When LaMn₁₂ [I4/mmm, tetragonal] is calculated with MACE-MPA-0 (machine-learned potential), the elastic constant C44 is 74.74 GPa and the Poisson's ratio (Hill average) is 0.249.
When Mg₄CuZn [I422, tetragonal] is calculated with PET-MAD-S 1.6 (machine-learned potential), the elastic constant C44 is 35.33 GPa and the Poisson's ratio (Hill average) is 0.294.
When AuSnSb₂ [I4̄2d, tetragonal] is calculated with PET-MAD-S 1.6 (machine-learned potential), the elastic constant C44 is 17.08 GPa and the Poisson's ratio (Hill average) is 0.404.
When Cs2OsCl5Br [I4mm] is calculated with SevenNet-l3i5 (machine-learned potential), the elastic constant C44 is 4.49 GPa, the Poisson's ratio (Hill average) is 0.319, the longitudinal speed of sound in a polycrystal is 1.865 km/s, the transverse speed of sound in a polycrystal is 0.962 km/s and the elastic Debye temperature is 99.09 K.
When K₂TeBr₄ [I4/mmm, tetragonal] is calculated with PET-MAD-S 1.6 (machine-learned potential), the elastic constant C44 is 4.22 GPa, the highest zone-centre vibration of the computed cell is 160.0 cm⁻¹, the Poisson's ratio (Hill average) is 0.279, the longitudinal speed of sound in a polycrystal is 2.421 km/s, the transverse speed of sound in a polycrystal is 1.341 km/s and the elastic Debye temperature is 134.6 K.
When Hf5NbFe4 [P4/mmm] is calculated with PET-OMat-S (machine-learned potential), the elastic constant C44 is 63.44 GPa, the Poisson's ratio (Hill average) is 0.305, the longitudinal speed of sound in a polycrystal is 4.520 km/s, the transverse speed of sound in a polycrystal is 2.393 km/s and the elastic Debye temperature is 313.7 K.
We ran PET-OMat-S (machine-learned potential) on MnPt7Si2 [I4/mmm] (remark: not the ground state) and found that its elastic constant C44 is 72.04 GPa, its Poisson's ratio (Hill average) is 0.334, its longitudinal speed of sound in a polycrystal is 4.344 km/s, its transverse speed of sound in a polycrystal is 2.169 km/s and its elastic Debye temperature is 290.3 K.
When NaBC [P6̄m2, hexagonal] is calculated with DFT (r2SCAN), the elastic constant C44 is 51.89 GPa, the Poisson's ratio (Hill average) is 0.179, the longitudinal speed of sound in a polycrystal is 10.57 km/s, the transverse speed of sound in a polycrystal is 6.606 km/s and the elastic Debye temperature is 1024 K.